First-principles data

Formula & Symmetry & System & Theory & Volume [Å³/atom] \\
\hline
TiIrGe & F-43m & - & PET-OMAD-S (machine-learned potential) & 17.1 \\
Ca3GeO5 & P-43m & - & r²SCAN+D3(BJ)-ATM & 14.2 \\
hexagonal LaNi3Cu2 & P6/mmm & under biaxial strain of -2.4% in the (0001) plane & optB88-vdW & 14.6 \\
half-Heusler LiZnAs & F-43m & - & WC & 17.1 \\
orthorhombic B2Al2N3As & Cmm2 & - & DFT-r2SCAN & 10.3 \\
trigonal NaCaLuF6 & P3 & - & DFT-r2SCAN & 11.8 \\
orthorhombic RbBeCl3 & Cmc2_1 & uniaxial [001] strain of +1.6% & PET-OMat-S (machine-learned potential) & 29.5 \\
rhombohedral Ba2NiCd & R3m & - & DFT-HSE06 & 39.9 \\